First-principles data

Sc3Ni2Zn3 (Cmcm), spin-orbit: if heavy by DFT (r2SCAN) => lowest principal value of ρe-ph at room temperature from r2SCAN with any correction for spin-orbit interaction 37.88 μΩ cm, resistivity along the most resistive direction divided by that along the least resistive (r²SCAN, any spin-orbit correction included) 2.87, phonon-limited resistivity at 77 K from the Ziman formula (r2SCAN, including any spin-orbit correction) 8.58 μΩ cm, d ln ρe-ph/dT at room temperature (r2SCAN, SOC-corrected where applicable) 0.356 % per K, τ_Drude (300 K, r2SCAN, SOC-corrected where applicable) 8.0 fs, unscreened plasma frequency (r2SCAN, spin-orbit corrected where applicable) 3.55 eV